{"compound": "C8H8F6N2O4S2", "space_group": "#9", "method": "r²SCAN+rVV10", "electron effective mass along c [m_e]": 1.9}
{"compound": "LaAg2Zn2", "space_group": "I4/mmm", "method": "r2SCAN", "average Bader volume per La atom [Å3]": 24.1, "average Bader volume per Ag atom [Å3]": 23.5, "average Bader volume per Zn atom [Å3]": 17.4}